Computed values

Task: estimate the r2SCAN+rVV10 result for Ga1 Sb4 Tl3 (Cm, monoclinic).
Answer: shear modulus μ 10 GPa and elastic modulus 27 GPa

Task: estimate the r²SCAN result for Au1 Ni1 S2 (R-3m, rhombohedral).
Answer: shear modulus μ 28 GPa and elastic modulus 77 GPa